DFT results

CHOH adsorbed on Ru(0001) precovered with 1.3 hfac per nm², 1.59 nm² cell, hfac: hexafluoroacetylacetonate by rev-vdW-DF2 -> shortest bond from adsorbate C to surface Ru 2.08 Å, shortest bond from adsorbate O to surface Ru 2.20 Å, C-H bond length within the adsorbate 1.10 Å, C-O bond length within the adsorbate 1.46 Å, O-H bond length within the adsorbate 0.99 Å
α-cristobalite SiO₂(101) at a single-silanol coverage of 4.9 groups/nm², etch step (*NH)SiF3 + H2O(g) → *NH2 + SiF3(OH)(g) (H2O breaking the last Si-N back bond), cell area 1.63 nm² by transition-state theory on HSE06-D3(BJ)//r²SCAN+rVV10 (remark: r2SCAN+rVV10 missed its lab check on barriers; the reference surface relaxed to a lower form) -> log10 of the rate of crossing the barrier in s⁻¹ (from the gas at 1 Torr, per free site, 25 °C) -10.6, log10 of the rate of crossing the barrier in s⁻¹ (from the gas at 1 Torr, per free site, 250 °C) -5.4, log10 of the rate of crossing the barrier in s⁻¹ (from the gas at 1 Torr, per free site, 600 °C) -2.5
titanium disilicide (TiSi₂) (space group Cmcm, orthorhombic), vacancy-assisted rhodium migration, Si-site substitution plus Si vacancy, a < c < b cell convention by PBEsol on r²SCAN geometries (remark: not checked against measurements) -> solute-vacancy binding energy (positive if they attract) -0.18 eV
molybdenum disilicide (MoSi₂) (space group I4/mmm, tetragonal), solute Cd atoms, rich limits from the elemental reference phases or the onset of spontaneous vacancy formation, neglecting secondary compound phases by optB86b-vdW on r²SCAN geometries (remark: the same calculation in r2SCAN missed its lab check; may not be converged with the cell's size; this route is in doubt) -> equilibrium activation energy of diffusion by Si vacancies, from its most stable site (Mo-rich) 2.37 eV, equilibrium activation energy of diffusion by Si vacancies, from its most stable site (Si-rich) 3.06 eV
non-crystalline In–Ga–Zn oxide with [In]:[Ga]:[Zn] = 3:2:1, In atom (bonded to 6 O at 2.10 to 2.24 Å), quenched sample no. 4, free of defects by HSE06 on r²SCAN geometries (remark: such values missed their lab check, which had only other elements; a learned potential made the glass) -> quadrupole coupling C_Q of ¹¹⁵In 179 MHz
reaction Co(iPr-amd)2* → Co(CH3CH(CH2)NC(CH3)NCH(CH3)CH3)(iPr-amd)* + H* on Co/Si-terminated CoSi(100) precovered with 0.6 iPr-amd per nm², 1.56 nm² cell, iPr-amd: N,N'-diisopropylacetamidinate by harmonic transition-state theory on RPBE//rev-vdW-DF2 (remark: the barrier may be far too high, as the path may not begin at the reactant's lowest pose; may be too fast, as any rise to the separated fragments isn't counted; may be bound too weakly, as this method favours another spin) -> log10 of the reaction probability per collision from the gas (300 °C, if the layer doesn't block it) -45.4
ferroelectric orthorhombic hafnium dioxide, defect pair of a nitrogen dopant on an oxygen site and an aluminum dopant on a hafnium site, q = +1, S = 1/2, 3-fold coordinated O site with a mean Hf–O distance of 2.10 Å, approximate C1 symmetry by PBEsol on HSE06 geometries (remark: the electron may be partly the host's own) -> net spin on all the Al atoms 0.00 electrons, net spin on all the Hf atoms 0.02 electrons, net spin on all the N atoms 0.75 electrons, net spin on all the O atoms 0.24 electrons
zinc-blende boron nitride, defect pair of a beryllium dopant on a boron site and a beryllium dopant on a boron site, charge -1, spin 1/2, about C2v symmetry, nucleus: B with 4 N at 1.53 to 1.57 Å, 2.95 Å from the atom with the most spin, mean of 4 alike by r²SCAN on HSE06 geometries (remark: in a test radical the isotropic part was over 25% off the all-electron value) -> isotropic ¹¹B hyperfine coupling a -6.27 MHz, axial ¹¹B hyperfine coupling b (A∥ = a + 2b) 0.50 MHz
amorphous In-Ga oxide (In:Ga = 3:1), In atom (with a share of the trapped electrons; neighbours O at 2.14, 2.31, 2.31 and 2.45 Å; nearest metal In at 2.91 Å; 4.28 Å from the defect) at interstitial H (charge -1; as a hydroxyl; nearest metals Ga at 2.7 Å, Ga at 2.7 Å, In at 2.8 Å, In at 2.8 Å and Ga at 3.2 Å) by DFT (r2SCAN) (remark: such values missed their lab check, which had only other elements; a learned potential made the glass; metals trap two of the electrons, and in HSE06 such forms are almost never as stable as charge +1; includes a lasting rearrangement of the glass; the sign means little, as η is near 1) -> quadrupole coupling C_Q of ¹¹⁵In 332 MHz, field-gradient asymmetry η 0.99
regular Si-Si bond + H, near the SiO₂/Si₀.₇₅Ge₀.₂₅(001) interface (Si₀.₇₅Ge₀.₂₅ strained to Si), located in Si₀.₇₅Ge₀.₂₅, interface 1 at a distance of 1.5 Å by hybrid DFT (HSE06) (remark: one site in one model; the passivant doesn't stay bonded at the defect; the defect moves or rebonds away from this site) -> net spin moment (charge state -1) 0.00 μB, length of the H atom's shortest bond, to Ge (charge state -1) 1.576 Å, intrinsic atomic orbital (IAO) charge of the H atom (charge state -1) -0.03 e
Ga-Zn-O in the amorphous phase (Ga:Zn at. ratio 1:5), O atom (bonded to 4 Zn at 1.89 to 2.18 Å), quenched sample no. 4, free of defects by DFT (r2SCAN) (remark: such values missed their lab check; a learned potential made the glass) -> quadrupole coupling C_Q of ¹⁷O 2.40 MHz, field-gradient asymmetry η 0.89
In-Zn-O in the amorphous phase (In:Zn at. ratio 1:1), In atom (with a share of the trapped electrons; neighbours O at 2.11, 2.11 and 2.18 Å; nearest metal Zn at 2.90 Å; 1.37 Å from the defect) at an O vacancy (charge 0; the missing O was bonded to 2 In and 2 Zn; nearest metals In at 1.4 Å, Zn at 1.7 Å, In at 2.6 Å, Zn at 2.7 Å and Zn at 3.0 Å) by LAK ΔSCF on r²SCAN geometries (remark: not checked against measurements; a learned potential made the glass; it may ionize in a larger cell) -> core-level In 3d binding-energy shift (relative to its element's mean in the defect-free film) -0.50 eV